| crystal | symmetry | system | functional | surface energy per unit area [J m⁻²] |
|---|---|---|---|---|
| LaPdAuGe2 | P4/nmm, #129 | (112) facet, outermost layer Pd, subsurface Ge | r2SCAN | 1.00 |
| AgNb3O8 | Ibam, #72 | (101) facet, outermost layer half a layer of O, subsurface 2 O | r2SCAN | 0.92 |
| Pr5B2C5 | P4/ncc, #130 | (101) facet, outermost layer C, subsurface 2 Pr | r2SCAN | 1.23 |
| K2Be(SeO4)2·2H2O | P2_1/c, #14 | (011) facet, outermost layer OH, subsurface O | r2SCAN | 0.27 |
| VS | Cmcm, #63 | (100) facet, outermost layer S, subsurface V | r2SCAN | 1.31 |
| BaUO4 | Pbcm, #57 | (010) facet, outermost layer half a layer of O, subsurface Ba | r2SCAN | 0.95 |
| Ba2InO3F | P4/nmm | (100) surface, ending in Ba2InO3F over Ba2InO3F | r2SCAN | 0.79 |
| D022 HfAl3 | - | (101) facet, outermost layer half a layer of Al, subsurface Al and Hf | r2SCAN | 1.74 |
| Na3YBr6 | P21/c | (010) surface, ending in half a plane of Br over half a plane of Br, Na, Br, NaY, Br, Na, 2 Br, 2 Br and Na | r2SCAN+rVV10 | 0.27 |
| SmCu4Ag | F-43m, #216 | (110) facet, outermost layer half a layer of Cu, subsurface SmCu2Ag | r2SCAN | 1.54 |
| Ba3Mn2PtO9 | R-3m, #166 | (01-12) facet, outermost layer half a layer of O, subsurface Ba | r2SCAN+U | 1.04 |
| TiRhSi | Pnma | (001) surface, ending in Rh over Si | r2SCAN | 2.54 |
| C12H10N2O4SZn | C2/c, #15 | (010) facet, outermost layer 2 O, subsurface S, 2 O, half a layer of H, Zn, C2H2, C2N2 and C4H2 | r2SCAN+rVV10 | 0.44 |
| YSc2InO | P4/mmm, #123 | (101) facet, outermost layer half a layer of YSc, subsurface ScInO | r2SCAN | 1.32 |
| CaFePN | P4/nmm, #129 | (001) facet, outermost layer CaN, subsurface P | r2SCAN | 0.87 |
| PdZrF6 | R-3, #148 | (10-11) facet, outermost layer half a layer of Pd, subsurface F | r2SCAN | 0.45 |
| CaCu4Al8 | I4/mmm, #139 | (110) facet, outermost layer half a layer of CaCu2, subsurface 2 Al | r2SCAN | 1.34 |
| Mg2Pd3Sn | P-3m1, #164 | (11-20) facet, outermost layer Mg2Pd3Sn, subsurface Mg2Pd3Sn | r2SCAN | 1.06 |
| Cr3Al4 | I4/mmm, #139 | (101) facet, outermost layer Al, subsurface Cr and Al | r2SCAN | 1.84 |
| BiCuPdS3 | P2_12_12_1, #19 | (010) facet, outermost layer BiCuPdS3, subsurface BiCuPdS3, pattern: 2 of 2 that end so | r2SCAN | 0.66 |
| RbGdS2 | R-3m, #166 | (10-11) facet, outermost layer half a layer of Rb, subsurface S | r2SCAN+rVV10 | 0.69 |
| Rb3V2Br9 | P6_3/mmc, #194 | (0001) facet, outermost layer Rb, subsurface 3 Br | r2SCAN+U+rVV10 | 0.17 |
| ZrNiGa2 | I4mm, #107 | (100) facet, outermost layer ZrNi, subsurface 2 Zr | r2SCAN | 1.69 |
| Ba4Bi2O | I4mm | (110) surface, ending in half a plane of Ba over Ba2Bi2O | r2SCAN+rVV10 | 0.57 |
| Ca2V2O7(O2) | C2/c, #15 | (001) facet, outermost layer O, subsurface O | r2SCAN | 0.45 |
| YPdPtSi2 | P4/nmm | (100) surface, ending in YPdPtSi2 over YPdPtSi2 | r2SCAN | 1.53 |
| Zr5CoSb3 | P6_3/mcm, #193 | (0001) facet, outermost layer half a layer of Zr2Co, subsurface Zr3Sb3 | r2SCAN | 1.34 |
| half-Heusler NbRuSb | F-43m | (100) surface, ending in half a plane of Ru over NbSb | r2SCAN | 2.20 |
| TbIr4B4 | P4_2/n, #86 | (110) facet, outermost layer half a layer of Tb, subsurface B | r2SCAN | 2.07 |
| P2S7 | P2_1/c, #14 | (100) facet, outermost layer S, subsurface S, P, S, S and S | r2SCAN+rVV10 | 0.19 |
| Y2PdAu | P21/m | (10-1) surface, ending in Au over Y | r2SCAN | 1.22 |
| Rb3BAs2 | C2/c, #15 | (110) facet, outermost layer RbAs, subsurface Rb | r2SCAN+rVV10 | 0.30 |